| Formula | System | Functional | Remark | Mean static dielectric constant at fixed strain | εzz^S (static, z along the film normal) | Mean optical dielectric constant | εa at fixed strain (static, long axis) | b-axis static k value at fixed strain | Static dielectric constant along the polar c axis at fixed strain |
|---|---|---|---|---|---|---|---|---|---|
| HfO2 in space group Pca2₁ (No. 29) | (001) epitaxial film, in-plane biaxial strain +2% | r2SCAN | not checked against measurements | 24.3 | 24.3 | 4.69 | 20.3 | 28.1 | 24.3 |